Computed values

tetragonal TiCr5In2 (P-4m2) / PET-OMat-S (machine-learned potential) / elastic constant C44 40.10 GPa / Poisson's ratio (Voigt–Reuss–Hill average) 0.304 / polycrystalline P-wave velocity 4.711 km s⁻¹ / transverse sound velocity v_t of the polycrystalline aggregate 2.501 km s⁻¹ / θ_D from elastic constants 339.8 K